DFT results

Compound  Space group  Method  Result
Sc$_2$GaP  Cmcm  DFT (r2SCAN)  lowest Γ-point phonon frequency excluding acoustic modes (imaginary reported as negative) 82.29 cm⁻¹
Mg$_3$Ru  P6$_3$/mmc  WC  E$_f$ 0.05 eV per atom